Computed values

## Ga4Al4Se7S (space group P3m1)
r2SCAN-L results
calculated smallest direct gap: 1.393 eV

## Al6Si5 (space group R-3c), under 5 GPa
r²SCAN results
remark: doubtful: two programs disagree under PBEsol
calculated smallest direct gap: 1.099 eV

## O (space group C2/m), under 1.5 GPa
r²SCAN results
calculated smallest direct gap: 1.205 eV

## W2Mo2S2Te5Se (space group Cm), +3% biaxial strain in the (001) plane
r2SCAN0 results
calculated smallest direct gap: 2.087 eV

## Sn2Pt3S5Se5 (space group P3m1)
sX-LDA results
calculated smallest direct gap: 1.190 eV

## rhodochrosite (MnCO3) (space group R-3c), +2% uniaxial strain along [0001]
HSE results
calculated smallest direct gap: 5.501 eV
largest spin moment on one atom: 4.613 μB
experimental value: unstrained MnCO3 (calcite, R-3c): ordered moment = 5 μB (for Mn)

## Pb4AtI7 (space group Cm)
HSE12 results
calculated smallest direct gap: 3.042 eV
hole mass (harmonic mean over directions): 0.821 m_e

## Cu2TiSe2Te (space group Imm2), +3% isotropic strain within the (001) plane
HSE results
calculated smallest direct gap: 1.439 eV
energy relative to the unstrained cell: 6.614 meV/atom
mean in-plane stress, positive in tension: 1.683 GPa

## Ga2Al4Sb3As3 (space group Cm)
PBE0 results
calculated smallest direct gap: 1.451 eV

## B1 TlCl, +2% isotropic strain within the (110) plane
GW (G0W0 from r2SCAN) results
calculated smallest direct gap: 3.818 eV
experimental value: unstrained TlCl (CsCl structure, Pm-3m): smallest direct gap = 3.41 eV (4.2 K, X6+ to X6-)

## chalcopyrite ZnSiAs2, -2.4% isotropic strain within the (110) plane
GGA-PBEsol results
calculated smallest direct gap: 0.703 eV
experimental value: unstrained ZnSiAs2 (I-42d): smallest direct gap = 2.12 eV (300 K, reflectance spectra)

## GaInPAs (space group Pmm2), under 1 GPa
HSE results
calculated smallest direct gap: 1.225 eV

## SiSSe (space group P2_1/c), under uniaxial strain of +2% in the [001] direction
LC-ωPBE results
calculated smallest direct gap: 8.982 eV
median energy of the optical transitions: 13.12 eV

## MgRuO4 (space group I4_1/amd)
HSE results
calculated smallest direct gap: 2.034 eV
largest spin moment on one atom: 1.074 μB
median energy of the optical transitions: 6.897 eV

## BiPSe3 (space group P2_1/m), at the lattice parameters of BiAsSe3
AM05 results
calculated smallest direct gap: 0.746 eV

## double perovskite La2ZnPtO6
DD-RSH-CAM results
calculated smallest direct gap: 4.292 eV